First-principles data

We ran r2SCAN on the (001) surface of Pd8GaGe2 in Immm (5.8 Å film) and found that its average nearest-neighbor distance ⟨dNN⟩ is 2.524 Å, its slab thickness d between the centres of the outermost atoms is 4.104 Å and its minimum interatomic distance is 2.484 Å.

When Ru3PtGeSi3(110) surface in P4mm (10.6 Å film) is calculated with r2SCAN, the average nearest-neighbor distance ⟨dNN⟩ is 2.457 Å, the slab thickness d between the centres of the outermost atoms is 9.252 Å and the minimum interatomic distance is 2.331 Å.